Calculated properties

Cs4Zr5O12 [No. 166] | r²SCAN+rVV10 | bulk modulus B_0: 71 GPa